beta-Si3N4, O atom occupying a N lattice site (O_N), on the 2c site with 3 Si neighbours at a mean 1.73 Å, in the growth that favours it most, with chemical potentials relative to the elements of -4.66 eV for O and -2.23 eV for N by r2SCAN with HSE06 band edges (remark: not checked against measurements) -> formation energy (charge +1, Fermi level at VBM) -1.46 eV, formation energy (charge 0, Fermi level at VBM) 2.67 eV, formation energy (charge -1, Fermi level at VBM) 6.54 eV, formation energy with the Fermi level at midgap 1.43 eV
solution-phase exchange [TeOF2(OH)3]⁻ + HF ⇄ [TeOF3(OH)2]⁻ + H2O (solvent: water) by r2SCAN-D4/SMD//B3LYP-D4 with no outer waters (remark: not checked against measurements, and ωB97M-V/SMD's mean absolute error on binding constants is 8.1 log units) -> decimal logarithm of the equilibrium constant K at 25 °C 4.7
NH3* on Ru(0001) at an EtCp precoverage of 1.9 nm⁻², 1.59 nm² cell by rev-vdW-DF2 (remark: this method missed its lab check on clean surfaces) -> chemisorption or physisorption energy (negative if bound) -0.80 eV
5-layer stack of BN in Ab Ba Cb Bc Cb stacking, sites lettered from the bottom, anions in capitals by LDA (remark: not checked against measurements; the LDA lacks long-range dispersion) -> interlayer binding energy per interface 10.09 meV/Å²